First-principles data

| Compound | Space group | System | Theory | Remark | Result |
|---|---|---|---|---|---|
| cubic ScPt7 | Fm-3m, no. 225 | neutral missing Pt atom (v_Pt) (next to 12 Pt), 32-atom supercell | AM05 | - | DOS within ~0.4 eV of EF 1.052 states/eV per atom |
| VNbO4 | P-6m2 | neutral Nb vacancy, 24-atom cell | r²SCAN+D3(BJ) | - | DOS within ~0.4 eV of EF 0.347 states/eV per atom; spin polarisation near the Fermi level 6.94 %; total magnetic moment per cell 3.739 Bohr magnetons; maximum atom-resolved spin moment 0.999 Bohr magnetons |
| Pd4In3 | R-3 | Ag substituting for In, 1 in 12 | DFT-r2SCAN | - | DOS within ~0.4 eV of EF 0.373 states/eV per atom |
| monoclinic CaCdC4N4S4 | C2, no. 5 | - | GLLB-SC | doubtful | orientationally averaged effective hole mass (harmonic average) 4.264 m0 |
| Pb3SnSe3Te | P4mm | - | DFT-HSE06 | doubtful: the gap is so narrow that the bands may be crossed or inverted | computed direct gap Eg,dir 0.177 eV |
| monoclinic AlB3P3As | Pm, no. 6 | substitutional Te impurity at the As site (Te_As), sublattice concentration 1/8 | DFT-HSE06 | doubtful: it includes the strain energy of another functional's geometry | energy of substitution 2.55 eV |
| AcCuF6 | R-3m | - | DFT-PBEsol | doubtful | orientationally averaged effective hole mass (harmonic average) 1.527 m0 |
| monoclinic BaMn2Bi2 | P2_1/m, no. 11 | - | DFT-r2SCAN | not the ground state | B0 38 GPa |
| L21 HfNi2Al | - | substitutional Zr impurity at the Hf site (Zr_Hf), sublattice concentration 1/8 | r²SCAN+SOC | doubtful: it includes the strain energy of another functional's geometry | energy of substitution 0.11 eV |
| monoclinic BaPbSrCaTe4 | P2/m, no. 10 | - | DFT-r2SCAN | - | orientationally averaged effective hole mass (harmonic average) 0.590 m0; modulus of rigidity (Hill average) 20.94 GPa; E_Hill 52.66 GPa; mixing energy relative to Ba2SrCaTe4 and Pb2SrCaTe4 in the P2/m structure 21.49 meV/atom; Voigt-Reuss-Hill Poisson ratio ν_VRH 0.257; isotropic aggregate VP 3.436 km s⁻¹ |
| MnNiSn | F-43m | (110) surface, 10.2 Å film | DFT (LDA) | doubtful: it includes the strain energy of another functional's geometry | surface energy 1.55 J/m^2 |
| cubic TiPdNiSn(110) slab | F-43m, no. 216 | slab thickness = 4.4 Å | DFT-r2SCAN | - | computed E_gap 0.00 eV |
| orthorhombic barium zincate (BaZnO2) | Pnma, no. 62 | (100) facet, slab thickness = 14.9 Å | r²SCAN+SOC | - | ionization energy 3.14 eV |
| monoclinic TaMo3Ge4Si4 | Pm, no. 6 | substitutional As impurity at the Si site (As_Si) (next to 3 Ge, 3 Mo, 2 Si and 2 Ta), sublattice concentration 1/8 | HISS | - | DOS within ~0.4 eV of EF 0.117 states/eV per atom |
| trigonal Zr3SSe3Te2 | P3m1, no. 156 | substitutional As impurity at the Te site (As_Te) (site 1 of 2), sublattice concentration 1/8 | MS-PBEl | - | DOS within ~0.4 eV of EF 0.214 states/eV per atom |
| cubic Ba3RaTe4 | Pm-3m, no. 221 | - | DFT-HSE06 | - | modulus of rigidity (Hill average) 17.18 GPa; E_Hill 43.22 GPa; mixing energy relative to RaTe and BaTe in the Fm-3m structure 5.075 meV/atom; Voigt-Reuss-Hill Poisson ratio ν_VRH 0.258; isotropic aggregate VP 3.141 km s⁻¹; aggregate shear-wave velocity VS 1.795 km s⁻¹ |